Computed values

Ni4IrPt4 (I4/mmm) / r2SCAN / partial DOS of Ni 3d states at EF per eV and Ni atom: 1.07 / partial DOS of Ir 5d states at EF per eV and Ir atom: 0.90 / partial DOS of Pt 5d states at EF per eV and Pt atom: 0.57
CoNi7Cu4 (P-3m1) / r2SCAN / partial DOS of Co 3d states at EF per eV and Co atom: 0.99 / partial DOS of Ni 3d states at EF per eV and Ni atom: 1.25 / partial DOS of Cu 3d states at EF per eV and Cu atom: 0.16
Td-tantalum iridium tetratelluride / r2SCAN+rVV10 / partial DOS of Ir 5d states at EF per eV and Ir atom: 0.035 / partial DOS of Ta 5d states at EF per eV and Ta atom: 0.40 / partial DOS of Te 5s states at EF per eV and Te atom: 0.002 / partial DOS of Te 5p states at EF per eV and Te atom: 0.11
TiAu4Al (Cmmm) / r2SCAN / partial DOS of Ti 3d states at EF per eV and Ti atom: 0.78 / partial DOS of Au 5d states at EF per eV and Au atom: 0.042 / partial DOS of Al 3p states at EF per eV and Al atom: 0.10
Ti8FeGa2 (Immm) / r2SCAN / partial DOS of Ti 3d states at EF per eV and Ti atom: 0.71 / partial DOS of Fe 3d states at EF per eV and Fe atom: 0.31 / partial DOS of Ga 4s states at EF per eV and Ga atom: 0.008 / partial DOS of Ga 4p states at EF per eV and Ga atom: 0.13
Y3Pd2AgIn3 (P-62m) / r2SCAN / partial DOS of Y 4d states at EF per eV and Y atom: 0.76 / partial DOS of Pd 4d states at EF per eV and Pd atom: 0.12 / partial DOS of Ag 4d states at EF per eV and Ag atom: 0.042 / partial DOS of In 5s states at EF per eV and In atom: 0.028 / partial DOS of In 5p states at EF per eV and In atom: 0.46
Y3NiIn3Ga2 (P-62m) / r2SCAN / partial DOS of Y 4d states at EF per eV and Y atom: 0.48 / partial DOS of Ni 3d states at EF per eV and Ni atom: 0.18 / partial DOS of In 5s states at EF per eV and In atom: 0.017 / partial DOS of In 5p states at EF per eV and In atom: 0.15 / partial DOS of Ga 4s states at EF per eV and Ga atom: 0.012 / partial DOS of Ga 4p states at EF per eV and Ga atom: 0.12
Zr6O2N (Pnnm) / r2SCAN / partial DOS of Zr 4d states at EF per eV and Zr atom: 0.62 / partial DOS of O 2p states at EF per eV and O atom: 0.056 / partial DOS of N 2p states at EF per eV and N atom: 0.081
Ni2InP (Pmmn) / r2SCAN / partial DOS of Ni 3d states at EF per eV and Ni atom: 0.42 / partial DOS of In 5s states at EF per eV and In atom: 0.079 / partial DOS of In 5p states at EF per eV and In atom: 0.18 / partial DOS of P 3p states at EF per eV and P atom: 0.34
MgCo4Ga11 (P2/m) / r2SCAN / partial DOS of Co 3d states at EF per eV and Co atom: 0.65 / partial DOS of Ga 4s states at EF per eV and Ga atom: 0.024 / partial DOS of Ga 4p states at EF per eV and Ga atom: 0.18
La5Ir2Zn5 (C2/m) / r2SCAN / partial DOS of La 5d states at EF per eV and La atom: 1.29 / partial DOS of La 4f states at EF per eV and La atom: 0.13 / partial DOS of Ir 5d states at EF per eV and Ir atom: 0.33 / partial DOS of Zn 3d states at EF per eV and Zn atom: 0.012
Y2Pt2Al (C2/c) / r2SCAN / partial DOS of Y 4d states at EF per eV and Y atom: 0.89 / partial DOS of Pt 5d states at EF per eV and Pt atom: 0.18 / partial DOS of Al 3p states at EF per eV and Al atom: 0.62
CaPd7Sb2 (I4/mmm) / r2SCAN / partial DOS of Ca 3d states at EF per eV and Ca atom: 0.19 / partial DOS of Pd 4d states at EF per eV and Pd atom: 0.19 / partial DOS of Sb 5s states at EF per eV and Sb atom: 0.052 / partial DOS of Sb 5p states at EF per eV and Sb atom: 0.46
Ag6Zn5Sn (P2/m) / r2SCAN / partial DOS of Ag 4d states at EF per eV and Ag atom: 0.041 / partial DOS of Zn 3d states at EF per eV and Zn atom: 0.004 / partial DOS of Sn 5s states at EF per eV and Sn atom: 0.098 / partial DOS of Sn 5p states at EF per eV and Sn atom: 0.39
ScHfN (P3m1) / r2SCAN / partial DOS of Sc 3d states at EF per eV and Sc atom: 0.47 / partial DOS of Hf 5d states at EF per eV and Hf atom: 0.70 / partial DOS of N 2p states at EF per eV and N atom: 0.083
RhAu3Zn4 (P4/mmm) / r2SCAN / partial DOS of Rh 4d states at EF per eV and Rh atom: 0.40 / partial DOS of Au 5d states at EF per eV and Au atom: 0.053 / partial DOS of Zn 3d states at EF per eV and Zn atom: 0.007
Sr3CaSn12 (P4/mmm) / r2SCAN / partial DOS of Sr 4d states at EF per eV and Sr atom: 0.19 / partial DOS of Ca 3d states at EF per eV and Ca atom: 0.16 / partial DOS of Sn 5s states at EF per eV and Sn atom: 0.024 / partial DOS of Sn 5p states at EF per eV and Sn atom: 0.22
La4Ag3Au (Pm) / r2SCAN / partial DOS of La 5d states at EF per eV and La atom: 0.91 / partial DOS of La 4f states at EF per eV and La atom: 0.10 / partial DOS of Ag 4d states at EF per eV and Ag atom: 0.035 / partial DOS of Au 5d states at EF per eV and Au atom: 0.052
CuPt2F12 (P-1) / r2SCAN+U+rVV10 / partial DOS of Cu 3d states at EF per eV and Cu atom: 0.11 / partial DOS of Pt 5d states at EF per eV and Pt atom: 1.50 / partial DOS of F 2p states at EF per eV and F atom: 0.34
TbRh2B2C (I4/mmm) / r2SCAN / partial DOS of Tb 5d states at EF per eV and Tb atom: 0.25 / partial DOS of Rh 4d states at EF per eV and Rh atom: 0.51 / partial DOS of B 2p states at EF per eV and B atom: 0.15 / partial DOS of C 2p states at EF per eV and C atom: 0.28
Li3Mn2HfSe6 (C2/m) / r2SCAN / partial DOS of Mn 3d states at EF per eV and Mn atom: 0.46 / partial DOS of Hf 5d states at EF per eV and Hf atom: 0.11 / partial DOS of Se 4p states at EF per eV and Se atom: 0.49
Ca2Zn3Ga4Al (P-4m2) / r2SCAN / partial DOS of Ca 3d states at EF per eV and Ca atom: 0.28 / partial DOS of Zn 3d states at EF per eV and Zn atom: 0.013 / partial DOS of Ga 4s states at EF per eV and Ga atom: 0.038 / partial DOS of Ga 4p states at EF per eV and Ga atom: 0.41 / partial DOS of Al 3p states at EF per eV and Al atom: 0.13
Y2Pt2Bi (P4/mbm) / r2SCAN / partial DOS of Y 4d states at EF per eV and Y atom: 0.48 / partial DOS of Pt 5d states at EF per eV and Pt atom: 0.14 / partial DOS of Bi 6s states at EF per eV and Bi atom: 0.044 / partial DOS of Bi 6p states at EF per eV and Bi atom: 0.40
MoCr4Pt (F-43m) / r2SCAN / partial DOS of Mo 4d states at EF per eV and Mo atom: 1.30 / partial DOS of Cr 3d states at EF per eV and Cr atom: 0.92 / partial DOS of Pt 5d states at EF per eV and Pt atom: 0.63
Sm5Ru19P12 (P-62m) / r2SCAN / partial DOS of Sm 5d states at EF per eV and Sm atom: 0.37 / partial DOS of Ru 4d states at EF per eV and Ru atom: 0.59 / partial DOS of P 3p states at EF per eV and P atom: 0.12
Nb2MoCr (P4/mmm) / r2SCAN / partial DOS of Nb 4d states at EF per eV and Nb atom: 0.51 / partial DOS of Mo 4d states at EF per eV and Mo atom: 0.62 / partial DOS of Cr 3d states at EF per eV and Cr atom: 0.99
La2ScZrSb4 (P2/m) / r2SCAN+rVV10 / partial DOS of La 5d states at EF per eV and La atom: 0.35 / partial DOS of La 4f states at EF per eV and La atom: 0.077 / partial DOS of Sc 3d states at EF per eV and Sc atom: 0.31 / partial DOS of Zr 4d states at EF per eV and Zr atom: 0.82 / partial DOS of Sb 5s states at EF per eV and Sb atom: 0.003 / partial DOS of Sb 5p states at EF per eV and Sb atom: 0.091
SmPdAs (P6_3mc) / r2SCAN / partial DOS of Sm 5d states at EF per eV and Sm atom: 0.47 / partial DOS of Pd 4d states at EF per eV and Pd atom: 0.055 / partial DOS of As 4s states at EF per eV and As atom: 0.005 / partial DOS of As 4p states at EF per eV and As atom: 0.067
Y5GeS4 (I4/m) / r2SCAN / partial DOS of Y 4d states at EF per eV and Y atom: 0.56 / partial DOS of Ge 4s states at EF per eV and Ge atom: 0.005 / partial DOS of Ge 4p states at EF per eV and Ge atom: 0.16 / partial DOS of S 3p states at EF per eV and S atom: 0.064
FeB-type manganese monoboride (Pnma) / r2SCAN / partial DOS of Mn 3d states at EF per eV and Mn atom: 0.33 / partial DOS of B 2p states at EF per eV and B atom: 0.042
Sr6Ag5In (Immm) / r2SCAN / partial DOS of Sr 4d states at EF per eV and Sr atom: 0.83 / partial DOS of Ag 4d states at EF per eV and Ag atom: 0.036 / partial DOS of In 5s states at EF per eV and In atom: 0.031 / partial DOS of In 5p states at EF per eV and In atom: 1.02
FeRh4Pt (P4/mmm) / r2SCAN / partial DOS of Fe 3d states at EF per eV and Fe atom: 0.42 / partial DOS of Rh 4d states at EF per eV and Rh atom: 1.17 / partial DOS of Pt 5d states at EF per eV and Pt atom: 0.89